proton dissociation step [Co(C3H4N2)2(H2O)4]^2+ <=> [Co(C3H4N2)2(OH)(H2O)3]^+ + H^+ in water, ligand, in any protonation state: pyrazole | r2SCAN-D4/SMD//B3LYP-D4 with no outer waters and a literature proton hydration energy (remark: the same calculation in ωB97M-V/SMD missed its lab check; the method's mean absolute error on like measurements is 4.0 log units) | ionisation constant pKa at 25 °C: 9.5
isolated slab with 6 metal-atom layers built from bulk ferroelectric Pca21 ZrO2 in the (010) orientation, c as the polar axis, adsorbate-free 2×1 supercell of area 54 Å² containing 1 Sr_Zr and 1 V_O, dopants in the second cation layer from the surface | r2SCAN+rVV10 (remark: this method missed its lab check; includes a rearrangement of a face with the dopants in the middle) | ΔE_seg from the slab center, negative if favorable: 0.221 eV per Sr
an O vacancy near the interface of SiO2 on Si(001), 5.9 Å into the amorphous SiO2 from interface 1, total charge +1, reaction: Si-H-Si → Si-Si + H on a nearby anion | r2SCAN + harmonic transition-state theory (remark: one path at one site in one model; only H's modes are counted; no tunnelling; not checked against measurements) | hydrogen-to-deuterium isotope effect on the forward reaction rate at 125 °C: 2.1 | hydrogen-to-deuterium isotope effect on the forward reaction rate at 400 °C: 1.7 | KIE (k_H/k_D) of the reverse reaction at 125 °C: 4.1 | KIE (k_H/k_D) of the reverse reaction at 400 °C: 2.4
rhombohedral LaAlO3, diffusion of interstitial silver, path: the lowest for long-range travel, charge +2 | DFT-PBEsol (remark: rough, as the host's stress is far from linear; depends on the cell's size; not checked against measurements) | pressure derivative of the migration barrier, dE_m/dP: 4.2 Å³
gas-phase dipolar dissociation e⁻ + LaCl3(thf) → LaCl3⁻ + THF⁺ + e⁻, thf: tetrahydrofuran | ωB97M-V//ωB97X-D3(BJ) (remark: not checked against measurements) | thermochemical threshold at 0 K: 9.24 eV
clean a-Al2O3 slab, C atom (bonded to 3 H and C) of intact adsorbed acetic acid, coverage 0.90 × 10¹⁴ cm⁻² | HSE06 ΔSCF on r2SCAN+rVV10 geometries (remark: not checked against measurements; one small patch, and a learned potential made the glass; at best metastable, as a reacted form is lower) | ΔE_B(C 1s) relative to C coordinated by 3 H and one C in AcOH gas: 0.40 eV
cubic Y2O3 (Ia-3, #206), Ge_Y–Zr_Y, charge +1, spin 1/2, on the Y site with 6 O at a mean 2.28 Å and the Y site with 6 O at a mean 2.28 Å, about C1 symmetry, nucleus: O with 1 Ge at 1.90 Å and 3 Y at 2.37 to 2.52 Å, 1.9 Å from the atom with the most spin | DFT-HSE06 (remark: this charge is never the stable one) | ¹⁷O isotropic hyperfine coupling constant: -83.8 MHz | uniaxial hyperfine constant b of the oxygen-17 nucleus (A∥ = a + 2b): -19.7 MHz | electric quadrupole interaction constant eQV_zz/h of O-17: -4.76 MHz | EFG asymmetry parameter η: 0.32 | integrated spin magnetization in the atom's Voronoi volume: 0.123 electrons | s-projected spin magnetization within the atom's PAW sphere: 0.010 electrons
gas-phase dissociative ionization e⁻ + Mo(EtCp) → Mo + EtCp⁺ + 2 e⁻ | CCSD(T)//ωB97X-D3(BJ) (remark: not checked against measurements; a ground state's spin is unsure) | thermochemical threshold at 0 K: 10.31 eV
a-InZnO (In:Zn = 1:3), Zn atom (bonded to 4 O; 2.32 Å from the defect) at interstitial H (charge +1; as a hydroxyl; nearest metals Zn at 2.3 Å, Zn at 2.4 Å, In at 2.6 Å, In at 2.8 Å and In at 2.9 Å) | HSE06 on r2SCAN geometries (remark: such values missed their lab check; a learned potential made the glass) | electric quadrupole interaction constant C_Q(⁶⁷Zn): 18.0 MHz
H_i in low-density a-InGaZnO4 (ρ = 4.75 g/cm³), N = 168 atoms, sample 6 | r2SCAN + transition-state theory (remark: a learned potential made the glass; the activation energy is too high, to judge by measurements) | log10 of the diffusion prefactor in cm²/s (charge +1, 100 to 400 °C): -2.0
reaction SiH3N(CH3)2* → N(CH3)2* + SiH3* on Ru/Si-terminated CsCl-type RuSi(110) precovered with 16.5 Ru per nm², slab cell with a surface area of 0.97 nm² | rev-vdW-DF2 (remark: this method missed its lab check on clean surfaces' barriers; the program warned about an electronic state; the path may rise further; only an estimate, as no saddle converged; a reactant or product has no intact minimum; further bonds break past the saddle) | apparent activation barrier, referenced to the gas-phase reactant: -0.73 eV
interstitial sodium near the interface between amorphous HfO2 and the underlying amorphous In3GaZn2O8, 0.5 Å into the amorphous In3GaZn2O8 from interface 2, bonded to 5 O + 1 Zn at charge +1, Fermi level at the VBM of amorphous In3GaZn2O8, against bcc Na | DFT-r2SCAN (remark: one site in one model; includes a wider rearrangement of the stack; not checked against measurements) | E_f (q = +1): -2.51 eV